{"formula": "silver cesium aluminum fluoride AgCs2AlF6", "sg": "Fm-3m", "case": "in the AgTl2AlF6 lattice", "xc": "WC", "calculated min. direct gap [eV]": 3.531}
{"formula": "hafnium manganese oxide HfMn2O6", "sg": "P-31m", "xc": "PBEsol+U", "remark": "not the ground state", "maximum atom-resolved spin moment [μ_B]": 3.012}
{"formula": "NiAs-type NbS", "xc": "HISS", "electronic density of states near the Fermi level (within about 0.2 eV) [states/eV per atom]": 0.478, "mean Fermi speed [10⁵ m/s]": 7.605}
{"formula": "InGaB2P4", "sg": "Amm2", "xc": "GGA-PBEsol", "electronic density of states near the Fermi level (within about 0.2 eV) [states/eV per atom]": 0.019, "Voigt–Reuss–Hill shear modulus [GPa]": 65.48, "Young's modulus E in the Hill approximation [GPa]": 163.2, "Poisson's ratio (Hill)": 0.246, "Vickers hardness (empirical model) [GPa]": 9.888, "polycrystalline longitudinal sound velocity [km/s]": 6.854}
{"formula": "lanthanum copper germanide La4Cu3Ge", "sg": "Pmm2", "xc": "r2SCAN meta-GGA", "V/N [Å^3/atom]": 25.4}
{"formula": "MgZnIn2F6", "sg": "Fm-3m", "xc": "r2SCAN meta-GGA", "hole conductivity effective mass (directional harmonic mean) [mₑ]": 1.458}
{"formula": "Hg2WMoN4", "sg": "P-6m2", "xc": "r2SCAN meta-GGA", "V/N [Å^3/atom]": 13.0}
{"formula": "GaSn3C3N", "sg": "Pm", "xc": "HSE06 hybrid DFT", "calculated min. direct gap [eV]": 1.424}
{"formula": "intermetallic Ti3Ru", "sg": "Fm-3m", "xc": "r2SCAN meta-GGA", "remark": "doubtful: the cells may be in different spin or electronic states, so their differences needn't come from the stated change", "electronic density of states near the Fermi level (within about 0.2 eV) [states/eV per atom]": 1.729, "mean Fermi speed [10⁵ m/s]": 2.987}
{"formula": "Al3GaN2P2", "sg": "Cmm2", "xc": "N12", "formation energy per atom [eV atom⁻¹]": -0.51}
{"formula": "ScGeSbSe4", "sg": "R3m", "xc": "HSE06 hybrid DFT", "calculated Eg [eV]": 0.47}
{"formula": "intermetallic Ti2Nb2Ru", "sg": "I4/mmm", "xc": "rev-vdW-DF2", "electronic density of states near the Fermi level (within about 0.2 eV) [states/eV per atom]": 1.050}
{"formula": "Fe2NiGa inverse Heusler alloy", "xc": "HSE06 hybrid DFT", "formation energy per atom [eV atom⁻¹]": -0.19}
{"formula": "NaAgGe2H6", "sg": "Pm", "xc": "GGA-PBEsol", "formation energy per atom [eV atom⁻¹]": 0.09}
{"formula": "scandium copper gallium oxide ScCu2GaO4", "sg": "P-3m1", "case": "+0.75% isotropic strain within the (0001) plane", "xc": "PET-OMat-S (machine-learned potential)", "E_strained − E_unstrained [meV/atom]": 0.957, "mean in-plane stress σ∥ (positive = tensile) [GPa]": 1.640}
{"formula": "RuPt", "sg": "P-3m1", "xc": "r2SCAN+rVV10", "V/N [Å^3/atom]": 14.4}